TiP-type HfP was studied in DFT-PBEsol, where its density equals 9.930 g/cm³, its mean distance to the nearest neighbour equals 2.567 Å, its lattice constant a equals 3.627 Å, its lattice constant c equals 12.30 Å and its mean distance from the Hf site to its 6 nearest neighbours equals 2.599 Å. Experiment gives it a density of 9.78 g/cm³ (X-ray) and a = 3.65, c = 12.38 Å (TiAs type, 298 K). Within MACE-MPA-0 (machine-learned potential), CsLuMn2O6 (space group P-6m2) (at 1.5 GPa) is found to have a volume of 12.5 Å³ per atom. Within DFT-PBE, orthorhombic O5TiW (space group Pmn21) ([010] axis strained uniaxially by -1%) is found to have a longest distance from O to its first shell of neighbours of 2.010 Å and a mean transverse strain of 0.169 %. inverse perovskite Ca3OPb was studied in CHGNet 0.3.0 (machine-learned potential), where its longitudinal speed of sound in a polycrystal equals 4.262 km/s, its transverse speed of sound in a polycrystal equals 1.976 km/s and its elastic Debye temperature equals 231.6 K. Within PET-MAD-S 1.6+D3(BJ) (machine-learned potential), orthorhombic Al4As2PSb (space group Amm2) is found to have a shear modulus (Hill average) of 37.27 GPa, a Young's modulus (Hill average) of 94.22 GPa, a highest zone-centre vibration of the computed cell of 406.5 cm⁻¹ and an energy relative to the Pmm2 order of 15.49 meV/atom. trigonal GeSe2 (space group P-3m1) was studied in DFT (LDA) (remark: doubtful: it includes the strain energy of another functional's geometry), where its energy relative to the Fdd2 structure equals 42.17 meV/atom. EuBi2Ta2O9 (space group Aea2) was studied in PBE+U, where its net magnetic moment equals 0.50 μB per atom. Within DFT (LDA), monoclinic Ga4ISSe2 (space group Cm) (remark: doubtful: it relaxed to a cell whose proportions differ from the given one's by over 8%) is found to have a formation energy of -0.38 eV per atom.